First-principles data

crystal  symmetry  theory  formation energy per atom [eV/atom]
tetragonal LiCu2PSe4  I-42m  r2SCAN  -0.44
tetragonal HfZrO2S2  P4mm  HSE06  -2.66